an isolated pair of neutral Os atoms, lowest electronic state found, relative to the separate atoms by scalar-relativistic CCSD(T) (remark: not checked against measurements) → interatomic potential at 0.45 Å 7593.8 eV, interatomic potential at 0.5 Å 5334.8 eV
bare cubic TaN(100), distorted, O atom (bonded to C, and to Ta of the surface; accepting an H bond from O) of intact adsorbed hexafluoroacetylacetone (enol), coverage 0.65 per nm² by r2SCAN+rVV10 (remark: the thin slab distorts; the surface is metastable, as it has a lower form) → internuclear distance of the oxygen-carbon bond 1.33 angstrom, adsorbate–surface O–Ta bond length 2.10 angstrom, r(H···A) as hydrogen-bond acceptor from O–H 1.97 angstrom, vertical distance above the highest heavy atom of the adsorbate-free surface 1.4 angstrom
amorphous In-Ga-Zn oxide (In:Ga:Zn = 1:1:2), O atom (bonded to 2 In and 2 Zn at 1.91 to 2.30 Å), defect-free, quenched sample 6 by LAK on r2SCAN geometries (remark: such values missed their lab check; a learned potential made the glass) → ¹⁷O quadrupolar coupling constant C_Q -1.88 MHz
molybdenum thermal ALD on Mo(110), precursor MoO2I2, second reactant CH3CH2I, third reactant H2, doses: 10 Pa for 2 s then 100 Pa for 10 s then 100 Pa for 10 s, with 5 s purges by a mean-field microkinetic model on optB88-vdW//rev-vdW-DF2 (worse than guessing on published processes) (remark: this model missed its lab check; saturation is unsure, as dense layers rebuild the surface; no growth of Mo, with solid MoO2 favoured; that may be false, as this functional puts deposition too far uphill) → net number of Mo atoms deposited per unit area per cycle at 100 °C 0.00 atoms/nm², net number of Mo atoms deposited per unit area per cycle at 300 °C 0.00 atoms/nm², net number of Mo atoms deposited per unit area per cycle at 400 °C 0.00 atoms/nm²
amorphous multicomponent oxide with In, Ga and Zn cations in a mole ratio of 5:1:6, O atom (neighbours Zn at 1.95 Å (which has 4 O), In at 2.14 Å (5 O), In at 2.14 Å (4 O); 2.79 Å from the defect) at an O vacancy holding one H (charge 0; as H on metal; the missing O was bonded to 3 In and 1 Zn; nearest metals Zn at 1.9 Å, In at 2.5 Å, Zn at 2.6 Å, In at 2.6 Å and In at 2.8 Å) by LAK on r2SCAN geometries (remark: a learned potential made the glass; the structure isn't a minimum in HSE06; it may ionize in a larger cell; this form is never the stable one in HSE06) → N_s↑ − N_s↓ in the atom's PAW sphere 0.006 electrons, p-projected spin density integrated over the atomic PAW sphere 0.069 electrons
aqueous cleavage of the Si-N bond of SiH2(NH2)-NHSiH3 (a cluster model of hydrogen-rich nitride or polysilazane) by F⁻, 3 further explicit waters, etchant at 1 mol/L, associative path by ωB97M-V/SMD//B3LYP-D4 (remark: this method missed its lab check; ωB97M-V's Si-N barriers are far below those from measured etch rates) → in vacuo electronic energy contribution to the free energy of activation at 25 °C -28.6 kJ/mol, continuum solvation term of the activation Gibbs energy ΔG‡ at 25 °C 19.5 kJ/mol, zero-point energy contribution to the Gibbs free energy of activation at 25 °C 17.3 kJ/mol, ΔH‡_thermal (25 °C, excl. ZPE) -6.1 kJ/mol, −TΔS‡ at 25 °C 66.7 kJ/mol
the gas-phase dissociative ionization e⁻ + GaH2(OH) → GaH2⁺ + OH + 2 e⁻ by PBE0-D3(BJ)//ωB97X-D3(BJ) (remark: not checked against measurements) → thermodynamic energy threshold E_thr at 0 K 11.48 eV
complexation of aqueous [Hf(OH)4(H2O)2] by C2H2O4 to form [Hf(C2O4)(OH)2(H2O)3] with loss of H2O, ligand, in any protonation state: oxalate by ωB97M-V/SMD//B3LYP-D4 with 12 explicit outer waters (remark: not checked against measurements, and ωB97M-V/SMD's mean absolute error on binding constants is 1.8 log units) → base-10 logarithm of the equilibrium constant at 25 °C 15.7, Δ_rG⦵(25 °C) -89.8 kJ/mol
amorphous multicomponent oxide with In, Ga and Zn cations in a mole ratio of 1:2:1, O atom (bonded to 3 Ga at 1.83 to 1.88 Å), defect-free, quenched sample 1 by r2SCAN with semicore states (remark: such values missed their lab check; a learned potential made the glass) → ¹⁷O quadrupolar coupling constant C_Q 5.33 MHz
clean (110) facet of W, reaction C2H5O* → C2H4 + OH* at a full inhibitor layer of ethanol (bound by EtOH → C2H5O* + ½ H2; 6.7 per nm²), 1.48 nm² cell by transition-state theory on rev-vdW-DF2//r2SCAN+rVV10 (remark: r2SCAN+rVV10 missed its lab check on layers' densities and losses; the loss may only thin the layer; with estimated vibrations) → common logarithm of the net per-site reaction rate in s⁻¹ at 150 °C, competition from other reactions ignored -5.7, common logarithm of the net per-site reaction rate in s⁻¹ at 250 °C, competition from other reactions ignored -2.1, common logarithm of the net per-site reaction rate in s⁻¹ at 350 °C, competition from other reactions ignored 0.5, common logarithm of the net per-site reaction rate in s⁻¹ at 450 °C, competition from other reactions ignored 2.3
ZrAl3 (zirconium trialuminide) (space group I4/mmm), (103)-oriented surface, outer planes as cut: Al/Al/Al/Al at depths of 0.0/0.4/0.8/1.2 Å, number 2 by rising energy of 2 such terminations, which differ deeper down, axes: 4.0 × 4.0 × 17.3 Å by r2SCAN+rVV10//rev-vdW-DF2 (remark: not checked against measurements) → WF 4.19 eV; vs measured: ZrAl3 (phase not stated): work function = 3.31 eV (1400 K, approximate)
Zn + Ge system (two neutral atoms in free space), lowest electronic state found, relative to the separate atoms by scalar-relativistic ωB97M-V (remark: not checked against measurements) → interatomic potential at 0.6 Å 837.0 eV, interatomic potential at 0.7 Å 484.7 eV, interatomic potential at 0.8 Å 291.4 eV, interatomic potential at 0.9 Å 172.1 eV, interatomic potential at 1 Å 102.6 eV, interatomic potential at 1.1 Å 63.27 eV
Si(100)-2×1 surface saturated with H–Si–Si–OH dimers, all oriented the same way within a row, C atom (in C8H25N4Zr; bonded to 3 H and N; one of 8 alike) of reacted Zr(NMe2)4 (turned into C8H25N4Zr (with H from the slab, on O)), coverage 0.85 per nm² by PBEsol ΔSCF on r2SCAN+rVV10 geometries (remark: not checked against measurements; other products may be lower) → C 1s XPS chemical shift referenced to carbon bonded to 3 H and N in gaseous tetrakis(dimethylamido)zirconium(IV) -0.85 eV
Ru (ruthenium) (space group P63/mmc), Ru-site Rh at the energy barrier top for 1/3[-12-10] shear on (10-10) by r2SCAN (remark: not checked against measurements; the reference site may not be converged) → segregation energy at the site closest to the fault plane (negative = bound) -0.116 eV
adsorbed COH on Si-terminated tetragonal MoSi2(112) by r2SCAN+rVV10//rev-vdW-DF2 (remark: the same calculation in rev-vdW-DF2 missed its lab check) → reaction energy to form it from the gases CH4, H2O and H2 2.05 eV
polar orthorhombic zirconia, Cu_Zr center by r2SCAN (remark: the spin is unsure) → no. of unpaired electrons for defect charge +4 1, no. of unpaired electrons for defect charge +3 0.0, no. of unpaired electrons for defect charge +1 2, no. of unpaired electrons for defect charge -1 2, no. of unpaired electrons for defect charge -2 1, no. of unpaired electrons for defect charge -3 0.0
the gas-phase dissociation Ga(CF3)⁺ → Ga⁺ + CF3 by ωB97M-V//ωB97X-D3(BJ) (remark: not checked against measurements) → E_diss at 0 K 0.23 eV
CO2 on NH-terminated TiN(111), with 1 ML NH in the next-layer N sites, coverage 1.08 per nm², intact by r2SCAN+rVV10 (remark: an idealized termination; at best metastable, as a reacted form is lower in r2SCAN+rVV10) → shortest adsorbate-surface C(ads)···H(surf) contact (non-bonded) 2.60 angstrom, largest change in d(C–O) from the free to the adsorbed molecule 0.001 angstrom
AlP (space group F-43m), perfect 60° dislocation, Burgers vector 1/2⟨110⟩, line along ⟨110⟩, glide plane (111), core structure: shuffle set, with a fivefold column, dipole array with cores 18 Å apart by HSE06 on r2SCAN geometries (remark: not checked against measurements) → E/L (core + elastic), Al/P core average 1.278 eV/Å
reaction between surface-bound IrCl3 and SiI3 yielding IrCl2 and SiClI3 adsorbates on the Si-terminated (011) face of IrSi (axes chosen so that b < a < c) by harmonic transition-state theory on rev-vdW-DF2 (remark: this method missed its lab check on barriers; a bond is so stretched that an adsorbate may be little more than its pieces; a lower path, on which other bonds change too, may exist; the barrier may be far too high, as the path may not begin at the reactant's lowest pose; further bonds break past the saddle) → log10 of the forward rate coefficient in s⁻¹ per surface site at 200 °C, for unit coverages of the reactants 0.4, log10 of the forward rate coefficient in s⁻¹ per surface site at 300 °C, for unit coverages of the reactants 2.6, log10 of the forward rate coefficient in s⁻¹ per surface site at 400 °C, for unit coverages of the reactants 4.1
amorphous phase of Si2N2O, reaction Si-O + HF → Si-F + H-O of one molecule with one Si-O bond, at one 1.63 Å bond picked for a low transition state, with the attacked Si bonded to 3 O and 1 N, and the leaving O to 2 Si at an angle of 120° to the bond, in the product by r2SCAN+rVV10 (remark: a learned potential made the glass; the attacked bond doesn't fully break) → net atomic charge on the attacked Si (Bader) 3.24 e, Bader charge on the leaving O atom -1.56 e, Bader charge on the F atom of the molecule -0.85 e, Bader charge q(H) of the transferred atom 0.68 e
cubic AuCl3Cs, r2SCAN structure by r2SCAN + Boltzmann transport with a constant mean free path (remark: this method missed its lab check; without dispersion, so weakly bound layers or chains may lie too far apart) → apparent carrier concentration from the magnitude of the mean Hall coefficient at 295 K 1.26 ×10²² cm⁻³, Hall mobility per nm of mean free path at 295 K 1.63 cm2/V·s
m-HfO2 (space group P21/c) with substitutional La at 6.25% and Al at 6.25% of cation sites plus charge-compensating vacancies at 3.12% of O sites, stress-free, one quasi-random Hf28La2Al2O62 cell by r2SCAN+rVV10 (remark: not checked against measurements; the polar phase is strongly distorted) → relative energy (polar Pca2_1 phase = 0) -19.0 meV per formula unit
SiC (space group P63mc), recoiling C atom, 4H polytype, on one of the polytype's inequivalent sites, bonded to 4 Si, 192-atom cell at 0 K, kicked about 3° off the line of one of its bonds, towards that neighbour, 3° from pointing at a bonded neighbour, 68° from the c axis, on a line that passes 0.1 Å from the Si atom 1.9 Å ahead, one trajectory after a recoil of 42.8 eV by PBEsol on r2SCAN geometries (remark: not checked against measurements) → excess potential energy ΔE_pot over the pristine lattice at the trajectory's highest-energy snapshot 32.08 eV